Simulation summary

We ran DD-PBE0 on HSE06 geometries on Mg on Hf's site next to W on Hf's site in HfZrO4 (Pc) (polar orthorhombic phase, Hf and Zr in alternate (001) planes, charge +1, spin 1/2, about C1 symmetry, nucleus: W with 7 O at 1.77 to 2.27 Å, part of the defect, 3.77 Å from the atom with the most spin) (remark: transition-metal guests' couplings missed their lab check; the PAW potential made test molecules' isotropic parts too large; the isotropic part lacks core polarization) and found that its isotropic ¹⁸³W hyperfine coupling a is -0.71 MHz.
When W on In's site next to a vacancy of Ga in InGaZnO4 (P2/m) (Ga and Zn ordered in rows, charge -1, spin 1/2, on the In site with 6 O at a mean 2.19 Å, about C1 symmetry, nucleus: W with 6 O at 1.80 to 2.10 Å, part of the defect and with the most spin) is calculated with HSE06 (remark: transition-metal guests' couplings missed their lab check; sensitive to the k-mesh; much of the isotropic part may be the PAW potential's error; the PAW potential made test molecules' isotropic parts too large; the orbital term is left out, and may be large; the isotropic part lacks core polarization; in a test radical the isotropic part was over 25% off the all-electron value), the isotropic ¹⁸³W hyperfine coupling a is -114 MHz.